First-principles data

At the LDA level, YHf2Rh3 in P4/mmm shows a formation energy of -0.86 eV/atom.

At the r²SCAN level, Ag2CaSrCl6 in R3 shows a calculated band gap of 3.13 eV.

According to optB88-vdW, AuGeSb in P2_13 (remark: doubtful: it includes the strain energy of another functional's geometry) has a formation energy of 0.10 eV/atom.

At the SevenNet-l3i5 (machine-learned potential) level, Pd3Pt5Ag in Imm2 shows an isotropic aggregate V_S of 1.743 km s⁻¹ and a Debye temperature from elastic constants of 233.3 K.

At the LDA+SOC level, Cu5Al in P-62m (remark: doubtful: it includes the strain energy of another functional's geometry) shows a formation energy of -0.13 eV/atom.

According to AM05, La8AgAuAl2 in I4/mmm (+3% shear strain between [100] and [001]) has a DOS near E_F (about ±0.4 eV) of 1.078 states/eV per atom.

At the GGA-PBEsol level, BaMoO4 in Cmcm shows an electron effective mass of 1.39 m0.

At the PET-OMat-S+D3(BJ) (machine-learned potential) level, CsLi5Bi2 in P3m1 shows a lowest optical-branch frequency at the BZ center (negative for an imaginary mode) of 24.24 cm⁻¹.